Calculated properties

* Zr2B (space group C2/m): r2SCAN meta-GGA mean distance from Zr to its 3 nearest neighbours 2.539 Å